When Sn6 supported on 4H-SiC(0001) with one H bonded to every surface Si atom (unreacted with the surface) is calculated with rev-vdW-DF2 (remark: the same calculation in r2SCAN+rVV10 missed its lab check), the E$_{upright}$/heaped − E$_{flat}$ is -1.57 eV.